compound  space group  system  theory  remark  result
TiN  -  Nb on the Ti site, 1 in every 16 substituted  DFT-LDA  -  density of states within about 0.4 eV of the Fermi energy 0.416 states/eV per atom
ScNbC2  R-3m  neutral O interstitial, 28-atom cell  r²SCAN  -  density of states within about 0.4 eV of the Fermi energy 0.178 states/eV per atom
HfTa$_2$C$_3$  #139  Mo on the Hf site, 1 in every 5 substituted  revTPSS  -  density of states within about 0.4 eV of the Fermi energy 0.303 states/eV per atom
Ru$_3$IrNi$_2$Al$_6$  #99  neutral antisite Al on the Ni sublattice (site 2 of 2), 24-atom simulation cell  GGA-PBEsol  -  density of states within about 0.4 eV of the Fermi energy 0.355 states/eV per atom
ZrTiS$_3$Se  #156  P on the S site (site 2 of 3), 1 in every 12 substituted  DFT-LDA  doubtful  density of states within about 0.4 eV of the Fermi energy 0.306 states/eV per atom
TiRu$_2$GeO$_8$  #71  -  DFT-LDA  -  density of states within about 0.4 eV of the Fermi energy 0.546 states/eV per atom; electron spin polarization in an energy window around E$_F$ -1.30 %; largest on-site spin moment 0.412 Bohr magnetons
ZrTi3Ge4Si4  C222  -  GGA-PBEsol  -  density of states within about 0.4 eV of the Fermi energy 0.348 states/eV per atom; mixing energy relative to TiGeSi and ZrGeSi in the F222 structure 14.97 meV atom⁻¹
Zr2VN3  P-3m1  neutral Zr-on-V antisite, 24-atom cell  GGA-PBEsol  doubtful  density of states within about 0.4 eV of the Fermi energy 0.440 states/eV per atom
InGaNAs  #160  -  PBE+D3(BJ)  doubtful  density of states within about 0.4 eV of the Fermi energy 0.091 states/eV per atom
TiNbMo2  C2/m  neutral C interstitial, 32-atom cell  GGA-PBE  -  density of states within about 0.4 eV of the Fermi energy 0.937 states/eV per atom
Si$_4$GeC$_3$  #215  neutral antisite Si on the C sublattice, 32-atom simulation cell  revPBE  doubtful  density of states within about 0.4 eV of the Fermi energy 0.098 states/eV per atom
NbPb$_2$  #180  Mo on the Nb site, 11.1% Mo doping  r²SCAN  -  density of states within about 0.4 eV of the Fermi energy 0.565 states/eV per atom
BaFe2S3  Cmcm  -  GGA-PBE  doubtful  density of states within about 0.4 eV of the Fermi energy 0.665 states/eV per atom
HfNbSiGeO$_8$  #119  -  LAK  -  density of states within about 0.4 eV of the Fermi energy 0.231 states/eV per atom
CoPtCu  #156  -  GGA-PBE  -  density of states within about 0.4 eV of the Fermi energy 0.960 states/eV per atom; electron spin polarization in an energy window around E$_F$ -62.54 %; largest on-site spin moment 1.775 Bohr magnetons
LaB4C2  Amm2  neutral B vacancy (8-fold site), 28-atom cell  GGA-PBE  doubtful  density of states within about 0.4 eV of the Fermi energy 0.098 states/eV per atom
hexagonal ReB$_2$  #194  Cr on the Re site, 1 in every 8 substituted  rSCAN  -  density of states within about 0.4 eV of the Fermi energy 0.251 states/eV per atom
TaNbC$_2$  #166  -  revPBE  -  density of states within about 0.4 eV of the Fermi energy 0.335 states/eV per atom
HfZr5N6  P-6m2  -  r²SCAN  -  density of states within about 0.4 eV of the Fermi energy 0.258 states/eV per atom
LaPt5  Cmmm  -  GGA-PBEsol  -  density of states within about 0.4 eV of the Fermi energy 0.667 states/eV per atom
Na$_2$CdPb  #216  -  DFT-LDA  -  density of states within about 0.4 eV of the Fermi energy 0.217 states/eV per atom
Nb4C3N  Pm-3m  -  GGA-PBE  -  density of states within about 0.4 eV of the Fermi energy 0.406 states/eV per atom
Ta$_2$Nb$_2$AsP$_3$  #5  Si on the P site (next to 4 Nb and 2 Ta), 8.33% Si doping  GGA-PBEsol  -  density of states within about 0.4 eV of the Fermi energy 0.262 states/eV per atom
Pt$_2$SSe$_2$Te  #6  -  r²SCAN  -  density of states within about 0.4 eV of the Fermi energy 0.250 states/eV per atom